Computed values

When the etch step (*Si)GeH2(OH) → *SiH + GeH(OH)(g) (GeH(OH) leaving) on H-terminated Si(111) (one H per surface Si atom) (cell area 1.15 nm²) is calculated with RPBE//r²SCAN+rVV10 (remark: not checked against measurements), the reaction energy (to the adsorbed products, before desorption) is 0.97 eV. When the initial uptake of MoCl5 after the inhibitor acetylacetone (enol) (100 Pa; a layer with a one-molecule gap in each cell wherever it stays) on a-Si3N4 [4.3 NH2 + 4.3 NH per nm²] in comparison with a-SiO2 [4.1 OH per nm²] (precursor partial pressure 10 Pa) is calculated with transition-state theory on optB88-vdW//r²SCAN+rVV10 (no better than guessing on published processes) (remark: r2SCAN+rVV10 missed its lab check on sticking probabilities; first steps on ideal surfaces, not a film's selectivity; one patch of a glass that a learned potential made; the slab has a lower form; this approach missed its lab check on selectivity; uptake on Si3N4 may be too high; uptake on SiO2 may be too low), the log10(R_Si3N4/R_SiO2) for uptake at 400 °C is -6.9 and the log10(R_Si3N4/R_SiO2) for uptake at 550 °C is -6.0.